ωB97X-D3(BJ) run on gas-phase ligand exchange between TaH(CH3)3Cl and SiH4 to form TaH2(CH3)3 and SiH3Cl finished: Ta–Cl bond distance (reacting bond, first reactant) = 2.30 Å, Mayer bond order (MBO) of the reactive Ta–Cl bond in the first reactant = 1.09, first reactant's Hirshfeld charge on tantalum = 0.65 e, internuclear distance of the reacting Si–H bond in the second reactant = 1.48 Å, Mayer bond order in reactant 2 of the Si–H bond involved in the reaction = 0.96, silicon partial charge in reactant 2 (Hirshfeld scheme) = 0.29 e
ωB97X-D3(BJ) run on gas-phase reaction TaCl3I2 + HI → TaCl2I3 + HCl finished: Ta–Cl bond distance (reacting bond, first reactant) = 2.27 Å, Mayer bond order (MBO) of the reactive Ta–Cl bond in the first reactant = 1.21, first reactant's Hirshfeld charge on tantalum = 0.48 e, internuclear distance of the reacting H–I bond in the second reactant = 1.61 Å, Mayer bond order in reactant 2 of the H–I bond involved in the reaction = 0.99